Simulation summary

HSE06 on r2SCAN+rVV10 geometries run on slab model of the orthorhombic Pca21 ZrO2 (100) surface (free-standing, 6 cation layers), bulk P along [001], 1 surface oxygen per face per 26 Å² cell replaced, each by 2 chlorine atoms (remark: not checked against measurements; the k-mesh can miss a band edge) finished: ionisation potential averaged over the two faces = 8.92 eV, EA (average of both surfaces) = 4.07 eV, theoretical energy gap (counting any surface states) = 4.85 eV
one-shot HSE06 on r2SCAN+rVV10 orbitals and geometries run on a free-standing (101) film of 8 cation layers cut from polar orthorhombic (Pca21) Hf0.5Zr0.5O2, polar axis c, Hf and Zr in alternate planes, at +3% biaxial strain, bare (remark: not checked against measurements; it may have no barrier to the lower form; only metastable; the k-mesh can miss a band edge) finished: IE (positive polar face) = 6.05 eV, ionization potential of the negatively polarized surface = 7.12 eV, EA (positive polar face) = 1.42 eV, electron affinity χ of the negatively poled surface = 2.50 eV, theoretical energy gap (counting any surface states) = 4.62 eV
r2SCAN+rVV10 run on a free-standing (101) film of 8 cation layers cut from polar orthorhombic (Pca21) HfO2, polar axis c, with 2 × (F⁻ added on the positive face and O replaced by F on the negative face) per 36 Å² cell (remark: the same calculation in HSE06 missed its lab check; it may have no barrier to the lower form; only metastable; the k-mesh can miss a band edge) finished: IP (bulk VBM, P⁺ surface) = 7.39 eV, ionisation potential from the bulk valence band maximum at the negatively polarised face = 6.92 eV